Computed values

- NSe2O (No. 2): HSE06+D3(BJ) calculated bandgap energy 1.68 eV
- W3MoZr6 (No. 38): HISS calculated bandgap energy 0.00 eV
- CaN6 (No. 70): HSE06 calculated bandgap energy 4.81 eV
- Zn4BeSSe4 (No. 160): HSE06 calculated bandgap energy 2.74 eV